DFT results

optB88-vdW predicts that ZrWMo2S8 (Pmm2) (uniaxially strained by +2% along [100], zero transverse strain) (remark: doubtful: the average over energy may be far from the value at the Fermi level itself, and can even change the other way) has a density of states within about 0.4 eV of the Fermi level of 0.312 states/eV per atom.
WC gives CoNi2Al3 (P4/mmm) (ε_biax = +2% in the (001) plane, all other strains zero) a density of states within about 0.4 eV of the Fermi level of 0.494 states/eV per atom, a spin polarisation near the Fermi level of 5.88 % and a largest spin moment on one atom of 0.428 μB.